Formula; Symmetry; System; Theory; Remark; Result
LiBa2RuO6; Fm-3m; -; r2SCAN; -; heat of formation -2.09 eV/atom
Pt2Ni3; I4/mmm; Ga substituting for Pt, 1 in 10; PBEsol; -; ΔE_sub -1.31 eV
VPd9Al2; P4/mmm; point defect In_Pd (site 1 of 4), 1 out of 36; rMS-RPBEl; doubtful: it includes the strain energy of another functional's geometry; ΔE_sub -0.58 eV
Zr2CuSi4 (001); Cmcm; t_film = 3.7 Å; HSE06; -; calculated Eg 0.00 eV
CoNi2Al2; I4/mmm; -; PBEsol; -; "G_VRH 94.65 GPa; Hill Young's modulus EH 243.6 GPa; stiffness matrix element C11 265.3 GPa; stiffness matrix element C12 147.2 GPa; stiffness matrix element C13 159.6 GPa; stiffness matrix element C33 253.3 GPa"
Sr4PbS5 (100); I4/mmm; t_film = 4.2 Å; HSE06; -; "avg. NN distance rNN 2.780 angstrom; slab thickness between the outermost nuclei 2.099 angstrom; shortest interatomic distance d_min 2.761 angstrom"
AgGeSeS2; C2/m; 2D slab, N = 2 layers; rVV10; -; work function Φ 5.70 eV
MgScTaO5; Amm2; F substituting for O (site 2 of 6), 1 in 30; PBEsol; doubtful: the moment doesn't fit the electron count, so bands are partly filled on this k-mesh; "calculated widest gap in the density of states around EF 3.621 eV; calculated energy gap between occupied and unoccupied states 0.000 eV"